Calculated properties

Within ωB97X-D3(BJ), gaseous Si(NsBu2) (name: (di-sec-butylamido)silicon) is found to have a Si–N distance of 1.708 Å.
Within B3LYP-D4/C-PCM, the second intermediate in the aqueous cleavage of the Si-N bond of Si(CH3)(NH2)2-NHSiH3 (a cluster model of SiCN) by water (helped by H3PO4) (3 further explicit waters, etchant at 1 mol/L, associative path; at this point: adduct) is found to have a silicon–nitrogen separation along the bond to the leaving group of 1.758 Å, a new Si–O bond length of 1.671 Å and a bond angle between the newly attached and departing groups of 118 °.
Within B3LYP-D4/C-PCM, the sixth transition state in the aqueous cleavage of the Si-N bond of Si(NH2)2F-NHSiH3 (a cluster model of silicon nitride) by HF (3 further explicit waters, etchant at 1 mol/L, associative path; at this point: Si-N breaks) is found to have a silicon–nitrogen separation along the bond to the leaving group of 2.694 Å and a magnitude of the imaginary wavenumber of 87 cm⁻¹.
the fourth transition state in the aqueous cleavage of the Si-N bond of Si(CH3)(NH2)2-NHSiH3 (a cluster model of SiCN) by H3PO4 (3 further explicit waters, etchant at 1 mol/L, associative path; at this point: 2 H transfers) was studied in B3LYP-D4/C-PCM, where its silicon–nitrogen separation along the bond to the leaving group equals 2.023 Å and its magnitude of the imaginary wavenumber equals 861 cm⁻¹.
Within B3LYP-D4/C-PCM, the second intermediate in the aqueous cleavage of the Si-N bond of Si(NH2)3-NHSiH3 (a cluster model of silicon nitride) by HF with H3PO4 (3 further explicit waters, etchant at 1 mol/L, its parts already together, associative path; at this point: adduct) is found to have a silicon–nitrogen separation along the bond to the leaving group of 1.701 Å, a new Si–F bond length of 1.694 Å and a bond angle between the newly attached and departing groups of 92 °.
the second intermediate in the aqueous cleavage of the Si-N bond of Si(NH2)F2-NH2 (a cluster model of silicon nitride) by HF with H3O⁺ (3 further explicit waters, etchant at 1 mol/L, its parts already together, associative path; at this point: adduct) was studied in B3LYP-D4/C-PCM, where its silicon–nitrogen separation along the bond to the leaving group equals 1.948 Å.
the first transition state in the aqueous cleavage of the Si-N bond of Si(OH)3-NHSiH3 (a cluster model of silicon nitride) by water (3 further explicit waters, in pure water, associative path; at this point: Si-O forms and 2 H transfers) was studied in B3LYP-D4/C-PCM, where its silicon–nitrogen separation along the bond to the leaving group equals 1.937 Å, its magnitude of the imaginary wavenumber equals 860 cm⁻¹, its internuclear distance of the nascent Si–O bond equals 2.083 Å and its ∠(incoming group···central atom–leaving group) equals 175 °.
Within B3LYP-D4/C-PCM, the fourth transition state in the aqueous cleavage of the Si-N bond of Si(NH2)3-NHSiH3 (a cluster model of silicon nitride) by water (helped by HF) (3 further explicit waters, etchant at 1 mol/L, associative path; at this point: Si-N breaks) is found to have a silicon–nitrogen separation along the bond to the leaving group of 2.773 Å and a magnitude of the imaginary wavenumber of 38 cm⁻¹.
the second intermediate that forms as HF cleaves the Si–N bond of an aqueous Si(NH₂)F₂-NH₂ cluster representing silicon nitride (3 further explicit waters, etchant at 1 mol/L, associative path; at this point: adduct) was studied in B3LYP-D4/C-PCM, where its silicon–nitrogen separation along the bond to the leaving group equals 1.731 Å, its new Si–O bond length equals 1.667 Å and its bond angle between the newly attached and departing groups equals 123 °.
the third transition state in the aqueous cleavage of the Si-N bond of SiF3-NH2 (a cluster model of silicon nitride) by F⁻ (3 further explicit waters, etchant at 1 mol/L, associative path; at this point: 2 H transfers) was studied in B3LYP-D4/C-PCM, where its silicon–nitrogen separation along the bond to the leaving group equals 1.841 Å and its magnitude of the imaginary wavenumber equals 828 cm⁻¹.
the second intermediate in the aqueous cleavage of the Si-N bond of Si(NH2)2(OH)-NHSiH3 (a cluster model of silicon nitride) by water (helped by NH4⁺) (3 further explicit waters, etchant at 1 mol/L, associative path; at this point: adduct) was studied in B3LYP-D4/C-PCM, where its silicon–nitrogen separation along the bond to the leaving group equals 2.000 Å.
Within B3LYP-D4/C-PCM, TS1 of Si-N scission by HCl(aq) (silicon nitride modeled as the cluster Si(NHSiH₃)₃-NH₂) (3 further explicit waters, etchant at 1 mol/L, its parts already together, associative path; at this point: Si-Cl forms) is found to have a silicon–nitrogen separation along the bond to the leaving group of 1.911 Å, a magnitude of the imaginary wavenumber of 78 cm⁻¹, an internuclear distance of the nascent Si–Cl bond of 2.788 Å and a ∠(incoming group···central atom–leaving group) of 179 °.